Calculated properties

| Crystal | Method | Remark | Computed optical band gap Eg from the Tauc plot [eV] |
|---|---|---|---|
| a-Si0.31Te0.19Se0.5 | r²SCAN with HSE06's shift | a learned potential made the glass; this method failed a lab check: Tauc gap, between like materials | 1.74 |
| a-Ge0.13As0.27Te0.08Se0.52 | r²SCAN with HSE06's shift | a learned potential made the glass; this method failed a lab check: Tauc gap, between like materials | 1.47 |